1. Ni3In in P63/mmc, Mo substituting for Ni, 1 in 18: HSE06 (remark: doubtful) substitution energy 0.59 eV
2. orthorhombic SrTi₂Nb₂O₆ in Cmmm, O-site S (3-fold site), site fraction 1/18: SevenNet-l3i5 (machine-learned potential) substitution energy 2.92 eV